- HfSn$_{2}$S$_{5}$Se (space group Cm): r2SCAN+rVV10 crystallographic density D$_{x}$ 5.144 g/cc, mean nearest-neighbour (NN) spacing 2.564 angstrom, lattice parameter a 13.70 angstrom, unit-cell edge length b 3.670 angstrom, c-axis length 8.713 angstrom, lattice angle β of the conventional cell 105.1 deg
- CdLa$_{5}$S$_{8}$ (space group I$\bar{4}$): r2SCAN meta-GGA crystallographic density D$_{x}$ 5.261 g/cc, mean nearest-neighbour (NN) spacing 2.892 angstrom, lattice parameter a 8.751 angstrom, c-axis length 8.767 angstrom, mean Cd-site bond distance (CN = 8) 3.082 angstrom
- HfTaPt$_{2}$S$_{8}$ (space group P2/m): rev-vdW-DF2 crystallographic density D$_{x}$ 6.954 g/cc, mean nearest-neighbour (NN) spacing 2.443 angstrom, lattice parameter a 8.079 angstrom, unit-cell edge length b 3.560 angstrom, c-axis length 8.359 angstrom, lattice angle β of the conventional cell 92.18 deg
- Nb$_{5}$In$_{11}$ (space group P4mm): r2SCAN meta-GGA crystallographic density D$_{x}$ 8.725 g/cc, mean nearest-neighbour (NN) spacing 2.962 angstrom, lattice parameter a 4.189 angstrom, c-axis length 18.74 angstrom, mean Nb-site bond distance (CN = 12) 3.071 angstrom
- TiAg (space group Fd$\bar{3}$m): r2SCAN meta-GGA crystallographic density D$_{x}$ 7.275 g/cc, mean nearest-neighbour (NN) spacing 2.929 angstrom, lattice parameter a 8.285 angstrom
- La$_{5}$BiSe$_{4}$ (space group I4/m): r2SCAN meta-GGA crystallographic density D$_{x}$ 6.723 g/cc, mean nearest-neighbour (NN) spacing 3.059 angstrom, lattice parameter a 9.823 angstrom, c-axis length 6.242 angstrom, mean Bi-site bond distance (CN = 6) 3.189 angstrom
- Au$_{5}$NiBi (space group P4/mmm): r2SCAN meta-GGA crystallographic density D$_{x}$ 15.35 g/cc, mean nearest-neighbour (NN) spacing 2.844 angstrom, lattice parameter a 3.978 angstrom, c-axis length 8.563 angstrom, mean Bi-site bond distance (CN = 8) 3.028 angstrom
- NdSiO (space group C2/m): DFT (PBEsol) (remark: not the ground state) crystallographic density D$_{x}$ 5.743 g/cc, mean nearest-neighbour (NN) spacing 2.324 angstrom, lattice parameter a 6.650 angstrom, unit-cell edge length b 3.840 angstrom, c-axis length 8.812 angstrom, lattice angle β of the conventional cell 104.5 deg
- Au$_{2}$HPSe$_{4}$ (space group P1): r2SCAN meta-GGA crystallographic density D$_{x}$ 6.023 g/cc, mean nearest-neighbour (NN) spacing 2.089 angstrom, lattice parameter a 6.285 angstrom, unit-cell edge length b 6.337 angstrom, c-axis length 6.585 angstrom, mean Au-site bond distance (CN = 4) 2.859 angstrom
- Al$_{3}$Ag$_{2}$Cu$_{2}$ (space group I4mm): r2SCAN meta-GGA crystallographic density D$_{x}$ 6.806 g/cc, mean nearest-neighbour (NN) spacing 2.640 angstrom, lattice parameter a 2.833 angstrom, c-axis length 25.77 angstrom, mean radius of the first coordination shell around the aluminum site 2.744 angstrom
- C5H8Se3 (space group C2/c): HSE06+D3 crystallographic density D$_{x}$ 2.340 g/cc, mean nearest-neighbour (NN) spacing 1.275 angstrom, lattice parameter a 11.80 angstrom, unit-cell edge length b 8.128 angstrom, c-axis length 9.480 angstrom, lattice angle β of the conventional cell 107.8 deg
- In$_{3}$GaSb$_{4}$ (space group P4/mmm): r2SCAN meta-GGA crystallographic density D$_{x}$ 6.877 g/cc, mean nearest-neighbour (NN) spacing 2.946 angstrom, lattice parameter a 4.264 angstrom, c-axis length 11.97 angstrom, mean Ga-site bond distance (CN = 6) 2.966 angstrom